Simulation summary

We ran DFT (PBE) on Hf2ZrTiO8 (Pmm2) (+2% biaxial strain in the (001) plane) and found that its m_e* is 1.32 mₑ.
We ran GLLB-SC on a 2D sheet of As2Te3 (+4.8% biaxial strain in its plane) and found that its m_e* is 0.13 mₑ.
When HfSnO4 (Pmn21) (at 20 GPa) is calculated with DFT (PBE), the m_e* is 0.42 mₑ.
When zinc platinum oxide (ZnPtO3) (Cmcm) is calculated with RPBE, the m_e* is 1.02 mₑ.